Simulation summary

w-ZnSe with a 180° domain wall on (10-10) (zigzag inversion domain boundary IDB*) was studied in r2SCAN+rVV10 (remark: not checked against measurements), where its wall energy equals 149.4 mJ/m², its barrier for the whole wall to move one step equals 237.4 mJ/m², its field that removes the barrier for the whole wall to move at 0 K equals 27 MV/cm and its change in polarization across the wall equals 116.6 μC/cm². w-ZnO with a 180° domain wall on (31-40) (kinked IDB*, kink spacing 3½ cells, migrating by kink motion, -2% biaxial strain perpendicular to the polar axis) was studied in r2SCAN (remark: not checked against measurements), where its wall energy equals 211.1 mJ/m², its barrier for the whole wall to move one step equals 83.9 mJ/m² and its change in polarization across the wall equals 186.8 μC/cm². the 180° domain wall on (11-20) in wurtzite Al0.583Y0.417N (the armchair inversion boundary, one random arrangement of 240 sites) was studied in PBEsol on r2SCAN+rVV10 geometries (remark: not checked against measurements), where its wall energy equals 148 mJ/m² and its mean barrier for the wall to move one step, held flat equals 148 mJ/m². the 180° domain wall on (100) in tetragonal Pb0.833Sr0.167TiO3 (one random arrangement of 180 sites) was studied in r2SCAN on r2SCAN+rVV10 geometries (remark: not checked against measurements), where its wall energy equals 136 mJ/m² and its mean barrier for the wall to move one step, held flat equals 64 mJ/m². w-Al₀.₉₅₈La₀.₀₄₂N with a 180° domain wall on (11-20) (armchair 180° wall, one random site decoration, 240 sites) was studied in HSE06 on r2SCAN+rVV10 geometries (remark: not checked against measurements), where its wall energy equals 258 mJ/m² and its mean barrier for the wall to move one step, held flat equals 282 mJ/m². Within r2SCAN, the 180° ferroelectric domain wall parallel to (010) in the polar orthorhombic (Pca2_1) phase of HfO₂ (with the tetragonal pattern reversed and the polar layers shifted by half a cell, strained across the polar axis by +1.5% along a and 0% along b) (remark: not checked against measurements) is found to have a wall energy of 341.2 mJ/m², a barrier for the whole wall to move one step (with oxygen staying in its cation tetrahedron) of 644.4 mJ/m² and a change in polarization across the wall (with oxygen staying in its cation tetrahedron) of 97.2 μC/cm². w-LiI with a 180° domain wall on (21-30) (kinked IDB*, kink spacing 2½ cells, migrating by kink motion, +3% biaxial strain perpendicular to the polar axis) was studied in LDA on r2SCAN+rVV10 geometries (remark: not checked against measurements), where its wall energy equals 22.9 mJ/m² and its barrier for the whole wall to move one step equals 15.0 mJ/m². Within HSE06 on r2SCAN+rVV10 geometries, w-MgS with a 180° domain wall on (31-40) (IDB*, kink density 1 per 3.5 cells, wall displacement via kink migration) (remark: not checked against measurements) is found to have a wall energy of 85.2 mJ/m² and a barrier for the whole wall to move one step of 48.9 mJ/m². the 180° polarization domain wall with (110) as its wall plane in ferroelectric tetragonal KNbO₃ (-3% in-plane biaxial strain, polar axis out of plane) was studied in HSE06 on r2SCAN+rVV10 geometries (remark: not checked against measurements), where its wall energy equals 45.8 mJ/m². Within LDA on r2SCAN+rVV10 geometries, the 180° ferroelectric domain wall parallel to (110) in the polar orthorhombic (Pca2_1) phase of Hf₀.₅Zr₀.₅O₂ (a twin that exchanges a and b, by the operation (b,-a,-c), cations ordered in planes that alternate along c) (remark: not checked against measurements; the cell's two walls differ) is found to have a wall energy of 541 mJ/m² and a barrier for the whole wall to move one step (with oxygen staying in its cation tetrahedron) of 74.3 mJ/m². w-GaN with a 180° domain wall on (10-10) (zigzag polarity-inversion boundary (IDB*), -2% strain along both axes perpendicular to the polar axis) was studied in HSE06 on r2SCAN+rVV10 geometries (remark: not checked against measurements), where its wall energy equals 346.7 mJ/m² and its barrier for the whole wall to move one step equals 652.0 mJ/m². the 180° ferroelectric domain wall parallel to (110) in the polar orthorhombic (Pca2_1) phase of Zr₀.₇₅Hf₀.₂₅O₂ (with the tetragonal pattern reversed and the polar layers in register, cations ordered with one Hf in each 12-atom cell) was studied in HSE06 on r2SCAN+rVV10 geometries (remark: not checked against measurements), where its wall energy equals 194.8 mJ/m² and its barrier for the whole wall to move one step (with oxygen crossing the cation plane) equals 56.4 mJ/m². Within LDA on r2SCAN+rVV10 geometries, w-CdSe with a 180° domain wall on (11-20) (inversion domain boundary running along the armchair direction) (remark: not checked against measurements) is found to have a wall energy of 129.3 mJ/m² and a barrier for the whole wall to move one step of 108.0 mJ/m². Within r2SCAN, the 180° ferroelectric domain wall parallel to (010) in the polar orthorhombic (Pca2_1) phase of ZrO₂ (with the tetragonal pattern reversed and the polar layers shifted by half a cell, strained across the polar axis by 0% along a and +3% along b) (remark: not checked against measurements; the cell's two walls may interact) is found to have a wall energy of 217.6 mJ/m². w-CuI with a 180° domain wall on (31-40) (kinked IDB*, kink spacing 3½ cells, migrating by kink motion, +3% biaxial strain perpendicular to the polar axis) was studied in r2SCAN (remark: not checked against measurements), where its wall energy equals 43.9 mJ/m², its barrier for the whole wall to move one step equals 23.4 mJ/m² and its change in polarization across the wall equals 48.7 μC/cm². the 180° ferroelectric domain wall parallel to (010) in the polar orthorhombic (Pca2_1) phase of Hf₀.₁₂₅Zr₀.₈₇₅O₂ (tetragonal component switched, polar layers matched across the boundary, locally orthorhombic Pbca, one sample of random alloy disorder on 168 sites) was studied in LDA on r2SCAN+rVV10 geometries (remark: not checked against measurements), where its wall energy equals -25 mJ/m² and its mean barrier for the wall to move one step, held flat (with oxygen crossing the cation plane) equals 224 mJ/m².